Compound; Space group; System; Functional; Result
La2RuAlO6; P4/mmm; -; PBE; "density of states within about 0.2 eV of the Fermi energy 0.275 states/eV per atom; electron spin polarization in an energy window around EF 0.79 %"
Ni3 P5 Y2; Ibam, orthorhombic; -; PBE; magnetization M 0.00 μB per atom
Ti4CN3; R-3m; -3% biaxial strain in the (0001) plane; PBEsol; volume 9.1 Å^3/atom
La1 Lu1 O6 Y2; Pm, monoclinic; -; WC; orientationally averaged effective hole mass (harmonic average) 1.032 m_e